Cs2SrCd2Te4 [C2/m] by r2SCAN+rVV10 → Cs rms displacement from equilibrium along a, ⟨u_a²⟩^(1/2), at 298 K 0.161 Å, rms vibrational amplitude of Cs in the b direction at 298 K 0.160 Å, u_rms,∥c(Cs, 298 K) 0.159 Å, Sr rms displacement from equilibrium along a, ⟨u_a²⟩^(1/2), at 298 K 0.125 Å, rms vibrational amplitude of Sr in the b direction at 298 K 0.116 Å, u_rms,∥c(Sr, 298 K) 0.130 Å
Li2MnSiO4 [Pc] by r2SCAN+U → average vibrational frequency of the lithium atoms 413 cm-1, average vibrational frequency of the manganese atoms 203 cm-1, average vibrational frequency of the silicon atoms 578 cm-1, average vibrational frequency of the oxygen atoms 481 cm-1
Zn2SnSiP4 [I-4] by r2SCAN with spin–orbit coupling → intrinsic σ/τ at 900 K 0.00094 ×10¹⁸ per Ω m s
Sr2B5O9(OH)·H2O [P1] by DFT-r2SCAN → computed electronic band gap Eg in the nonpolar reference state 4.76 eV
CeAsO4 [P21/c] by r2SCAN+U → O rms displacement from equilibrium along a, ⟨u_a²⟩^(1/2), at 298 K 0.097 Å, rms vibrational amplitude of O in the b direction at 298 K 0.104 Å, u_rms,∥c(O, 298 K) 0.099 Å
BaTeSe [Cc], calculated at 300 K by r2SCAN+rVV10 → κ_lat 0.72 W/(m·K), isotopically pure lattice thermal conductivity 0.72 W/(m·K), phonon thermal conductivity for a grain size of 100 nm 0.58 W/(m·K), lattice thermal diffusivity (D_lat) 0.65 mm²/s, CV 1.10 MJ/(m³ K), heat-capacity-weighted anharmonic linewidth-to-frequency ratio in percent 5.7
RbBe2(BO3)F2 [R32] by DFT-r2SCAN (remark: signs depend on the cell's orientation) → electronic part of the linear electro-optic coefficient r11 -0.42 pm/V, electronic part of the linear electro-optic coefficient r41 0.00 pm/V
BaAu2SiSeS3 [P1] by r2SCAN and r2SCAN+rVV10 (remark: signs depend on the cell's orientation) → electronic part of the linear electro-optic coefficient r31 -0.99 pm/V, electronic part of the linear electro-optic coefficient r21 0.93 pm/V, electronic part of the linear electro-optic coefficient r53 -0.87 pm/V, electronic part of the linear electro-optic coefficient r62 0.79 pm/V, electronic part of the linear electro-optic coefficient r33 0.41 pm/V, electronic part of the linear electro-optic coefficient r32 0.16 pm/V